Compound; Space group; Functional; Result
GaTa2; I4/mcm; DFT (r2SCAN); bulk modulus 204 GPa
Cu2GeS2Te2Zn; Pmn2_1; DFT (r2SCAN); "binding energy of a hydrogen-like donor 42.5 meV; orbital radius of a hydrogen-like donor 14.0 Å; static permittivity that screens a point charge 12.0"
Ba3InLi3; Cmcm; DFT (r2SCAN); volume 37.7 Å³/atom
AgSY2; R-3m; DFT (r2SCAN); volume 23.8 Å³/atom